DFT results

## Cr2MnZn in P4mm
r2SCAN results
interband ε2 (0.5 eV): 4.7
interband ε2 (0.75 eV): 14
interband ε2 (1 eV): 15
interband ε2 (1.25 eV): 16
interband ε2 (1.5 eV): 20
interband ε2 (2 eV): 16

## RuPdGa2 in Fm-3m
r2SCAN results
interband ε2 (0.5 eV): 35
interband ε2 (0.75 eV): 28
interband ε2 (1 eV): 22
interband ε2 (1.25 eV): 20
interband ε2 (1.5 eV): 17
interband ε2 (2 eV): 14

## Ba4Ir2CuZn in P-6m2
r²SCAN+rVV10 results
interband ε2 (0.5 eV): 30
interband ε2 (0.75 eV): 36
interband ε2 (1 eV): 26
interband ε2 (1.25 eV): 14
interband ε2 (1.5 eV): 12
interband ε2 (2 eV): 12

## NdZnSn in P63/mmc
r2SCAN results
interband ε2 (3 eV): 15
interband ε2 (5 eV): 8.6

## YMg3Ag2 in C2/m
r2SCAN results
interband ε2 (0.5 eV): 112
interband ε2 (0.75 eV): 64
interband ε2 (1 eV): 36
interband ε2 (1.25 eV): 24
interband ε2 (1.5 eV): 19
interband ε2 (2 eV): 15

## TaVNiIr in Pmmm
r2SCAN results
interband ε2 (3 eV): 21
interband ε2 (5 eV): 14

## Sc2Ni5GaB2 in P4/mbm
r2SCAN results
interband ε2 (3 eV): 13
interband ε2 (5 eV): 9.9

## Nb10Ga6N in P-31m
r2SCAN results
interband ε2 (3 eV): 16
interband ε2 (5 eV): 10

## Zr2AuIn in P4/mmm
r2SCAN results
interband ε2 (3 eV): 13
interband ε2 (5 eV): 11

## SrZn4Ga2 in Cmmm
r2SCAN results
interband ε2 (0.5 eV): 51
interband ε2 (0.75 eV): 38
interband ε2 (1 eV): 27
interband ε2 (1.25 eV): 22
interband ε2 (1.5 eV): 19
interband ε2 (2 eV): 25

## Ni3AsS in Pmc21
r2SCAN results
interband ε2 (0.5 eV): 61
interband ε2 (0.75 eV): 49
interband ε2 (1 eV): 38
interband ε2 (1.25 eV): 25
interband ε2 (1.5 eV): 25
interband ε2 (2 eV): 19

## Hf5Ru6Sn in Immm
r2SCAN results
interband ε2 (0.5 eV): 21
interband ε2 (0.75 eV): 22
interband ε2 (1 eV): 24
interband ε2 (1.25 eV): 31
interband ε2 (1.5 eV): 30
interband ε2 (2 eV): 20

## Zr2MnFe in P4/mmm
r2SCAN results
interband ε2 (3 eV): 15
interband ε2 (5 eV): 10

## V2NiGe in P4/mmm
r2SCAN results
interband ε2 (0.5 eV): 46
interband ε2 (0.75 eV): 36
interband ε2 (1 eV): 31
interband ε2 (1.25 eV): 28
interband ε2 (1.5 eV): 27
interband ε2 (2 eV): 26

## Ba2AuZn3In4 in P-4m2
r2SCAN results
interband ε2 (0.5 eV): 53
interband ε2 (0.75 eV): 29
interband ε2 (1 eV): 25
interband ε2 (1.25 eV): 23
interband ε2 (1.5 eV): 25
interband ε2 (2 eV): 16

## CrRhPd2 in P4/mmm
r2SCAN results
interband ε2 (3 eV): 12
interband ε2 (5 eV): 6.7